When a Cr-on-Si substitution in 4H-SiC (space group P6<sub>3</sub>mc) (4H polytype, neutral defect on the hexagonal Si site with 2 unpaired electrons, orientational average) is calculated with r2SCAN + T-matrix and Boltzmann transport (remark: this method missed its lab check; leaves out scattering by the defect's spin or reorientation), the lattice thermal conductivity at 300 K (1e17 defects/cm³) is 428 W/(m K), the lattice thermal conductivity at 300 K (1e18 defects/cm³) is 422 W/(m K), the lattice thermal conductivity at 300 K (1e19 defects/cm³) is 377 W/(m K), the lattice thermal conductivity at 300 K (1e20 defects/cm³) is 248 W/(m K) and the lattice thermal conductivity at 300 K (1e21 defects/cm³) is 119 W/(m K).